Computed values

formula & functional & result \\
\hline
rock-salt NdS(100)/cubic BP(100) stack & r2SCAN+rVV10 & shortest distance across the interface 2.81 Å \\
rock-salt HoAs(100)/h-YInO3(10-10) stack & r2SCAN+rVV10 & shortest distance across the interface 2.10 Å; potential step due to the interface dipole 1.00 eV \\
Pm-3m FeCo(110) on Cmcm InPO4(112) & r2SCAN+rVV10 & shortest distance across the interface 1.94 Å; potential step due to the interface dipole -0.86 eV \\
Fd-3m YPt2(100) on P42/nmc HfO2(100) & r2SCAN+rVV10 & shortest distance across the interface 2.23 Å; potential step due to the interface dipole 0.00 eV \\
CrB-type TaB(001)/cubic C(111) stack & r2SCAN+rVV10 & shortest distance across the interface 1.73 Å \\
bcc Nb(110)/trigonal Si3N4(10-10) stack & r2SCAN+rVV10 & shortest distance across the interface 2.15 Å; potential step due to the interface dipole -1.16 eV \\
hexagonal Zn(0001)/tetragonal InGaSb2(100) [zincblende (110)] stack & r2SCAN+rVV10 & shortest distance across the interface 2.75 Å; potential step due to the interface dipole -0.15 eV \\
Immm V3B4(001) on P4/mmm FePt(001) & r2SCAN+rVV10 & shortest distance across the interface 2.30 Å \\
hexagonal V2AlC(0001)/tetragonal Cu2CdGeSe4(103) stack & r2SCAN+rVV10 & shortest distance across the interface 2.38 Å; potential step due to the interface dipole -0.20 eV \\
tetragonal TiAl3(112)/orthorhombic Ca2Ga2O5(010) stack & r2SCAN+rVV10 & shortest distance across the interface 1.85 Å; potential step due to the interface dipole 0.68 eV \\
hexagonal YB2(10-11)/trigonal La2O3(0001) stack & r2SCAN+rVV10 & shortest distance across the interface 1.51 Å; potential step due to the interface dipole 1.11 eV \\
NiAs-type RhTe(10-10)/cubic GeTe(100) stack & r2SCAN+rVV10 & shortest distance across the interface 2.47 Å; potential step due to the interface dipole 0.18 eV \\